First-principles data

Si(BO3)Cl (Cc), (010) surface; r2SCAN+rVV10; ionization potential (semilocal DFT): 8.48 eV; semilocal electron affinity χ = E_vac − E_C: 1.73 eV
TlGaF6(01-12) (#148); r2SCAN+rVV10; ionization potential (semilocal DFT): 10.83 eV; semilocal electron affinity χ = E_vac − E_C: 7.22 eV
TlZn2Ga3S8(1 2 0) (#81); r2SCAN+rVV10; ionization potential (semilocal DFT): 6.74 eV; semilocal electron affinity χ = E_vac − E_C: 4.76 eV
Pb3TiO6 (R3), (10-11) surface; r2SCAN+rVV10; ionization potential (semilocal DFT): 5.07 eV; semilocal electron affinity χ = E_vac − E_C: 3.37 eV
ThBeAsN(0001) (#166); r2SCAN+rVV10; ionization potential (semilocal DFT): 5.39 eV; semilocal electron affinity χ = E_vac − E_C: 4.24 eV
indium tellurate(11-20) (#150); r2SCAN+rVV10; ionization potential (semilocal DFT): 7.20 eV; semilocal electron affinity χ = E_vac − E_C: 5.11 eV
Tl2Cu2SiSe4(1 1 0) (#72); r2SCAN+rVV10; ionization potential (semilocal DFT): 4.72 eV; semilocal electron affinity χ = E_vac − E_C: 4.11 eV
CuAlS2 (Pmc21), (010) surface, against: water; r2SCAN+rVV10; ionization potential (semilocal DFT): 5.15 eV; semilocal electron affinity χ = E_vac − E_C: 2.87 eV
InSnF3(1 1 0) (#19), against: Si; r2SCAN+rVV10; ionization potential (semilocal DFT): 5.63 eV; semilocal electron affinity χ = E_vac − E_C: 3.32 eV
Al4GeAs2I2(0 1 0) (#20); r2SCAN+rVV10; ionization potential (semilocal DFT): 4.69 eV; semilocal electron affinity χ = E_vac − E_C: 3.04 eV
CuAlTe2 (I-42d), (110) surface; r2SCAN+rVV10; ionization potential (semilocal DFT): 4.99 eV; semilocal electron affinity χ = E_vac − E_C: 3.29 eV
LiNpO4(1 0 0) (#65); r2SCAN+rVV10; ionization potential (semilocal DFT): 7.27 eV; semilocal electron affinity χ = E_vac − E_C: 6.10 eV